Computed values

| formula | system | functional | result |
|---|---|---|---|
| Br/Si(001)-(2×1), Br-covered everywhere but the reaction site | reaction Si2H6(g) → SiH3* + SiH3* (dissociative adsorption) at the two atoms of one dimer (bare Si and bare Si), lateral cell area of 2.36 nm² | r2SCAN+rVV10 | length of the new Si-Si bond in the product (shorter of two) 2.36 Å; length of the new Si-Si bond in the product (longer of two) 2.36 Å |
| otherwise H-terminated 4H-SiC(000-1) with bilayer steps | reaction SiHCl(g) → SiHCl* (addition to dangling bonds; one Si atom bonds to the bare site) at a bare Si atom at a step's edge, H on an adjacent Si, 2.62 nm² surface cell | r2SCAN+rVV10 | length of the new Si-Si bond in the product 2.39 Å |